According to HSE12, SrMgSn3 in I-4m2 has a N(E) within ~0.2 eV of E_F of 0.360 states/eV per atom, an elastic stiffness c11 of 41.84 GPa, an elastic stiffness c12 of 31.99 GPa, an elastic stiffness c13 of 38.49 GPa, an elastic stiffness c33 of 64.80 GPa and an elastic stiffness c44 of -0.74 GPa.
According to vdW-DF2, Mg3GaO in Pm-3m has a N(E) within ~0.2 eV of E_F of 0.287 states/eV per atom.
At the DFT-PBEsol level, NbRh3Al2 in P4/mmm shows a N(E) within ~0.2 eV of E_F of 0.344 states/eV per atom, a G_Hill of 118.4 GPa, a Young's modulus (Voigt–Reuss–Hill average) of 302.3 GPa, an elastic stiffness c11 of 390.6 GPa, an elastic stiffness c12 of 123.5 GPa and an elastic stiffness c13 of 161.5 GPa.
According to DFT-PBEsol, NbTa2Mo in F-43m has a N(E) within ~0.2 eV of E_F of 1.060 states/eV per atom, an average Fermi velocity of 6.010 10⁵ m/s, a ħω_p (directional average) of 8.519 eV and a ρ_0λ averaged over transport directions of 4.891 10⁻¹⁶ Ω m².
According to r²SCAN+D3(BJ), 3R-NbS2 in R3m (+3% shear strain between [11-20] and [0001]) has a N(E) within ~0.2 eV of E_F of 0.923 states/eV per atom, an average Fermi velocity of 2.192 10⁵ m/s, a strain-induced change in total energy of 0.584 meV/atom and a shear stress of 0.325 GPa.
At the DFT-r2SCAN level, LaRuAs2 in R-3m shows a N(E) within ~0.2 eV of E_F of 0.648 states/eV per atom, an average Fermi velocity of 3.733 10⁵ m/s, a G_Hill of 38.37 GPa, a Young's modulus (Voigt–Reuss–Hill average) of 103.3 GPa, an elastic stiffness c11 of 192.7 GPa and an elastic stiffness c12 of 88.71 GPa.
At the DFT-HSE06 level, Ir5Si in Cmmm shows a N(E) within ~0.2 eV of E_F of 0.545 states/eV per atom.
At the WC level, Ca2AuMg in P4/mmm (on the lattice of Ca2AuAg) shows a N(E) within ~0.2 eV of E_F of 0.780 states/eV per atom and an average Fermi velocity of 4.767 10⁵ m/s.
At the HISS level, Nb3N in R-3c shows a N(E) within ~0.2 eV of E_F of 0.526 states/eV per atom.
According to DFT-HSE06, ZrZnSb2 in Amm2 has a N(E) within ~0.2 eV of E_F of 0.481 states/eV per atom.
According to DFT-HSE06, CdAgCu in I4mm has a N(E) within ~0.2 eV of E_F of 0.240 states/eV per atom and an average Fermi velocity of 13.64 10⁵ m/s.
According to OFR2, SrYAl4 in F-43m (-0.5% biaxial strain in the (110) plane) has a N(E) within ~0.2 eV of E_F of 0.568 states/eV per atom, a strain-induced change in total energy of 0.624 meV/atom and a mean biaxial stress (tension positive) of -0.761 GPa.
At the revTPSS level, Ta3Mo in P2/m shows a N(E) within ~0.2 eV of E_F of 1.033 states/eV per atom and an average Fermi velocity of 4.556 10⁵ m/s.
At the DFT-r2SCAN level, Ni2InAuSn2 in P-4m2 (on the lattice of Cu2InAuSn2) shows a N(E) within ~0.2 eV of E_F of 0.504 states/eV per atom.
At the DFT-HSE06 level, C54-TiSi2 (-3.6% biaxial strain in the (001) plane, other dimensions held) shows a N(E) within ~0.2 eV of E_F of 0.280 states/eV per atom, a strain-induced change in total energy of 45.89 meV/atom and a mean biaxial stress (tension positive) of -16.43 GPa.
At the mBEEF level, MgSc2Pd3 in P4/mmm (remark: doubtful) shows a N(E) within ~0.2 eV of E_F of 0.454 states/eV per atom.